Calculations on N$_2$H$_4$ on Ru(0001) in the presence of preadsorbed EtCp (1.3 ligands/nm²) (in-plane cell area 1.59 nm²) with RPBE//rev-vdW-DF2 (remark: the same calculation in rev-vdW-DF2 missed its lab check on clean surfaces; the clean surface's cell may differ in width) yield a change in adsorption energy from the clean surface (positive if weaker) of 0.27 eV.
Calculations on NH$_2$NH on Mo(110) with preadsorbed ethylbenzene (1.7 molecules/nm²) (1.75 nm² cell, PhEt: ethylbenzene) with RPBE//rev-vdW-DF2 (remark: the same calculation in rev-vdW-DF2 missed its lab check on clean surfaces; the search may have missed a lower arrangement of the layer; the clean surface's cell may differ in width) yield a change in adsorption energy from the clean surface (positive if weaker) of 0.43 eV.
Calculations on CH3 adsorbed on Ir(111) precovered with 1.9 (EtCp) per nm² (1.61 nm² cell) with RPBE//rev-vdW-DF2 (remark: the same calculation in rev-vdW-DF2 missed its lab check on clean surfaces; the clean surface's cell may differ in width) yield a change in adsorption energy from the clean surface (positive if weaker) of -0.15 eV.
Calculations on Rh(cod)Cp adsorbed on Rh(111) precovered with 5.7 NH per nm² (1.57 nm² cell, cod: 1,5-cyclooctadiene) with r2SCAN+rVV10//rev-vdW-DF2 (remark: the same calculation in rev-vdW-DF2 missed its lab check on clean surfaces; the slab's lower magnetic state isn't used; it binds differently on the clean surface) yield a change in adsorption energy from the clean surface (positive if weaker) of 0.65 eV.